Simulation summary

DFT-r2SCAN predicts that Fe5Co2Al7 in P4/mmm, #123 has a density of 5.69 g/cm³, an energy above competing phases of 15 meV/atom, a cohesive energy of 4.45 eV/atom and a states at Fermi level of 0.22 per eV per atom.
DFT-r2SCAN gives ReRu in P-6m2, #187 a bulk modulus of 370 GPa.
DFT-HSE06 gives NaAl(SeO4)2 in C2/m, #12 a computed band gap of 5.34 eV.
DFT-r2SCAN predicts that Ca2Ag2SiO5 in C2/m has a volume of 14.8 Å³ per atom.
DFT-r2SCAN predicts that Y7Mg2H10 in I4/mmm, #139 has a formation energy of -0.64 eV per atom.
r²SCAN+rVV10 gives YCr2As3 in P63/mmc, #194 a largest atomic moment of 2.91 μB, a magnetisation of 0.00 T, a size of the spin polarisation at Fermi level of 0.00 % and a lead of parallel spins over the best other order of -122 meV per magnetic atom.
DFT-r2SCAN gives Ga2B3 in C2/m, #12 a density of 4.86 g/cm³, an energy above competing phases of 74 meV/atom, a cohesive energy of 4.78 eV/atom and a states at Fermi level of 0.14 per eV per atom.
r²SCAN+rVV10 gives Zr2N2Te in P63/mmc, #194 a bulk modulus of 145 GPa.
DFT-PBEsol gives V8ReGe (10-3) in P2/m, #10 a surface energy of 2.77 J/m².
r²SCAN+rVV10 predicts that PtTi2Te4 in P2/m has a formation energy of -0.71 eV per atom.
DFT-r2SCAN gives MnFe7B4 in Amm2, #38 a computed band gap of 0.00 eV.
DFT-r2SCAN gives Cs9(CN)2I7 in C2/m a volume of 42.2 Å³ per atom.
DFT-r2SCAN predicts that Zn2TiMoN4 in P63mc, #186 has a volume of 10.5 Å³ per atom.
DFT-r2SCAN gives InZr2SiN5 in P21/m, #11 a volume of 12.5 Å³ per atom.
DFT-r2SCAN predicts that TcOsB4 (10-11) in P-6m2, #187 has a surface energy of 3.24 J/m².
DFT-r2SCAN gives VGaSi2 in C2, #5 a formation energy of -0.30 eV per atom.
AFQMC on cohesion (with the RPA's size correction) gives YAl(BO3)2 in R-3, #148 a cohesive energy by AFQMC of 6.87 eV per atom and a share of the cohesive energy that comes from correlation of 27 %.
DFT-r2SCAN predicts that the (105) surface of Sr2Mn2ZnAs2O2 in I4/mmm has a surface energy of 0.82 J/m².
DFT-r2SCAN predicts that Sc3Rh4TiTe4 in P-43m, #215 has a density of 7.51 g/cm³, an energy above competing phases of 72 meV/atom, a cohesive energy of 5.02 eV/atom and a states at Fermi level of 0.22 per eV per atom.
DFT-r2SCAN gives calcium selenate (CaSeO4) in Imma, #74 a bulk modulus of 53 GPa.
DFT-r2SCAN gives MoAgAsS (10-10) in P63mc, #186 a surface energy of 1.22 J/m².
r²SCAN+rVV10 gives CoAlCrBSe6 in P-1, #2 a magnetic moment of 0.00 μB per atom.
DFT-r2SCAN predicts that ZrMoGa3 in Cc, #9 (no spin) has a formation energy of -0.33 eV per atom.
DFT-r2SCAN gives Mo3Si4N9 in P-6m2, #187 a volume of 10.4 Å³ per atom.